First-principles data

HfBr4(cr), molecular crystal, space group Pa-3, 8 formula units per primitive cell, hypothetical packing copied from the Ti analogue by r2SCAN-D4//rev-vdW-DF2 (remark: the same calculation in rev-vdW-DF2 missed its lab check on differences between like compounds; melting and decomposition are ignored; the real compound may be bridged, and far less volatile) -> vapour pressure at -50 °C expressed as log₁₀(p/Pa) 2.8, vapour pressure at 0 °C expressed as log₁₀(p/Pa) 4.8, vapour pressure at 25 °C expressed as log₁₀(p/Pa) 5.5, vapour pressure at 50 °C expressed as log₁₀(p/Pa) 6.1, temperature at which the vapour pressure of the solid reaches 1 Torr 210 K
gaseous GaCl(AsH3), name: (arsine)chlorogallium by B2GP-PLYP-D3(BJ)//ωB97X-D3(BJ) (remark: not checked against measurements) -> vertical ionization energy 9.11 eV, adiabatic ionization energy 8.31 eV, vertical electron affinity 0.08 eV, adiabatic electron affinity 0.22 eV, anion vertical detachment energy 0.37 eV